Within r2SCAN, TiTa2Si2C5 in P3m1 is found to have a volume of 12.4 Å³/atom.
Within PET-OMat-S (machine-learned potential), BaAg2Si2 in I4/mmm (ε_biax = -2% in the (110) plane) is found to have a volume of 21.6 Å³/atom.
Li2AgCl3 in Immm was studied in BEEF-vdW, where its volume equals 20.2 Å³/atom.
V7Al in Cmmm was studied in PET-OMat-S (machine-learned potential), where its volume equals 13.7 Å³/atom.
Within PBEsol, BeHg2Zn2Se5 in I-4m2 is found to have a lowest optical phonon at the zone centre (negative if imaginary) of 24.30 cm⁻¹.
Within r2SCAN, CdSrICl3 in R3m is found to have a computed band gap of 2.20 eV.
YZnIn2 in P4/mmm was studied in r2SCAN, where its formation energy equals -0.47 eV/atom.
Within sX-LDA, MgZn2N2 in P-3m1 (+2% biaxial strain in the (0001) plane) is found to have a computed smallest direct gap of 1.125 eV.
BaScAu2 in P4/mmm was studied in PBEsol, where its resistivity times mean free path, ρλ (in the basal plane) equals 12.36 10⁻¹⁶ Ω m² and its resistivity times mean free path, ρλ (along c) equals 10.28 10⁻¹⁶ Ω m².
Mg2RuSn in P63/mmc was studied in r2SCAN, where its volume equals 19.3 Å³/atom.
Within GAM, Cs2SnF3Br in I4mm is found to have a hole mass (harmonic mean over directions) of 1.385 m_e.
Within PBEsol, InSc2Zr in P4/mmm is found to have a lowest optical phonon at the zone centre (negative if imaginary) of 107.2 cm⁻¹, a resistivity from phonons at 300 K (in the basal plane) of 33.43 μΩ cm, a resistivity from phonons at 300 K (along c) of 81.94 μΩ cm, an electron-phonon coupling constant λ of 0.454 and an electrons' mean free path at 300 K of 3.782 nm.
Within MACE-MPA-0 (machine-learned potential), LiNbO3-type zinc metatitanate is found to have a volume of 10.7 Å³/atom.
K3RbCdAs2 in R3m was studied in r2SCAN+D3(BJ)-ATM, where its hole mass (harmonic mean over directions) equals 1.922 m_e.
Tl2PdClBr3 in Amm2 was studied in HSE06, where its volume equals 35.2 Å³/atom.
CuAlF6 in R-3 was studied in r2SCAN+D3(BJ)-ATM (remark: doubtful), where its hole mass (harmonic mean over directions) equals 3.494 m_e.
HfNbSi in Ima2 was studied in PBEsol, where its density of states within about 0.2 eV of the Fermi level equals 0.581 states/eV per atom, its shear modulus (Hill average) equals 118.1 GPa, its Young's modulus (Hill average) equals 288.9 GPa, its Drude plasma energy (mean over directions) equals 3.794 eV, its resistivity times mean free path, ρλ (mean over directions) equals 14.10 10⁻¹⁶ Ω m² and its Poisson's ratio (Hill average) equals 0.223.
Ga4C2SSe in I-4 was studied in PBEsol, where its bulk modulus equals 108 GPa.
TaPt5 in P2/m was studied in r2SCAN, where its density of states within about 0.4 eV of the Fermi level equals 0.681 states/eV per atom and its highest zone-centre vibration of the computed cell equals 187.5 cm⁻¹.
ordered HgSe0.75Te0.25 in R3m (ε_biax = -2.4% in the (11-20) plane) was studied in HSE06, where its energy relative to the unstrained cell equals 8.573 meV/atom and its mean in-plane stress, positive in tension equals -1.871 GPa.
Within PBEsol, Sr2Al3Ge in Pmm2 is found to have a lowest optical phonon at the zone centre (negative if imaginary) of 81.90 cm⁻¹, an electron-phonon coupling constant λ of 0.393 and an electrons' mean free path at 300 K of 5.741 nm.
Within r2SCAN, ordered Mg0.5Zn0.5O in Pmc21 (remark: without LO-TO splitting) is found to have a highest zone-center phonon of 559 cm-1.
Within evGW0@r2SCAN, AlBP2 in Pmn21 is found to have a computed band gap of 1.38 eV.
Within r2SCAN+SOC, TaCuAl in I4mm is found to have a density of states within about 0.2 eV of the Fermi level of 0.399 states/eV per atom and a mean Fermi velocity of 5.249 10⁵ m/s.